[r2SCAN] Hf6Se2S (P-3m1), spin polarisation off: enthalpy of formation = -0.96 eV per atom
[r2SCAN] Ti3B2N2 (R-3m): shear elastic modulus = 226 GPa, Young's modulus = 534 GPa
[HSE06] ordered NaTa0.5Nb0.5O2 (P-6m2): theoretical Eg^dir = 2.23 eV
[r²SCAN, from the optical spectrum] monoclinic TaS3 (P21/m): conduction-electron plasma energy = 2.00 eV
[r2SCAN] Al4CuTaTiMg (Pmm2): net magnetization = 0.00 μB/atom
[r²SCAN+rVV10] ZrBa6O8 (Fm-3m): theoretical density = 5.61 g/cm³, decomposition energy ΔEd (compound minus competing phases) = 70 meV per atom, E_coh = 5.86 eV per atom
[r2SCAN] Al4Y4O11 (P1): theoretical density = 5.23 g/cm³, decomposition energy ΔEd (compound minus competing phases) = 82 meV per atom, E_coh = 6.72 eV per atom
[HSE06] MgNi3O4 (P4/mmm) (remark: without scattering by spins): lattice contribution to the a-axis thermal conductivity at 300 K (HSE06 + BTE) = 36.37 W/(m·K), phononic thermal conductivity κph parallel to the crystallographic b axis at 300 K from the BTE at the HSE06 level = 36.37 W/(m·K), component of the lattice thermal conductivity tensor along c at 300 K (DFT-HSE06, BTE) = 28.94 W/(m·K), mean phonon thermal conductivity κph at 300 K for isotopically pure material (Boltzmann transport, HSE06) = 34.89 W/(m·K), lattice thermal conductivity along the most conductive direction at 300 K from the Boltzmann transport equation with HSE06 = 36.37 W/(m·K)